Calculations on SnGeSi2O8 [Pm] (+1% biaxial strain in the (001) plane) with PBEsol yield a unit-cell parameter a of 4.406 angstrom, a b-axis length of 2.899 angstrom, a unit-cell parameter c of 8.800 angstrom, a volumetric mass density of 5.548 g/cm3, an average distance from each atom to its closest neighbor of 1.837 angstrom and a shortest O–X distance (X in the first shell) of 1.777 angstrom.
Calculations on Ga2TeSe [R-3m] (+2% biaxial strain in the (11-20) plane, other dimensions held) with PBEsol yield an electronic DOS in a window of about ±0.2 eV centered on the Fermi energy of 0.424 states/eV per atom, an E$_{strain}$ of 7.089 meV atom⁻¹ and an average in-plane normal stress (+ tensile, − compressive) of 2.584 GPa.